Simulation summary

We ran r²SCAN on V2Ni3S6 [C2/m] and found that its net spin moment is 0.00 μ_B/atom.
We ran HSE06 on BaSiH2 [P21/m] and found that its net spin moment is 0.00 μ_B/atom.
When Ir3TeBr7 [P3m1] is calculated with r²SCAN, the net spin moment is 0.00 μ_B/atom.
We ran r²SCAN on MnSb2O4 [P42/mbc] and found that its net spin moment is 0.00 μ_B/atom.